Calculated properties

Task: estimate the DFT (PBE) result for a neutral Sn vacancy defect in β-Sn3N4 (28 atoms per supercell).
Answer: average nearest-neighbor outward relaxation at the defect site 0.120 Å and greatest distance moved by any host atom 0.627 Å

Task: estimate the DFT (PBEsol) result for a neutral Th vacancy in ThSb2 (space group Cmme) (under +1.5% of biaxial strain in the (110) plane, 24-atom cell).
Answer: average nearest-neighbor outward relaxation at the defect site -0.017 Å and greatest distance moved by any host atom 0.048 Å

Task: estimate the DFT (PBE) result for a neutral P vacancy defect in ZnGePAs (space group R3m) (28 atoms per supercell).
Answer: average nearest-neighbor outward relaxation at the defect site -0.122 Å and greatest distance moved by any host atom 0.287 Å

Task: estimate the DFT (PBE) result for a neutral Ga vacancy (site 1 of 3) in Ga3AlO6 (space group Cm) (30-atom cell).
Answer: average nearest-neighbor outward relaxation at the defect site 0.175 Å and greatest distance moved by any host atom 0.343 Å